{"formula": "BaMnUO6", "sg": "P312, #149", "xc": "r2SCAN+U", "enthalpy of formation [eV/atom]": -2.83}